DFT results

When CsRb3Ca4As2Sb2 (I4mm) is calculated with DFT (LDA), the electron effective mass is 0.24 mₑ.
We ran vdW-DF-C09 on Li2ZnSiS2Te2 (C2) (remark: doubtful) and found that its electron effective mass is 0.32 mₑ.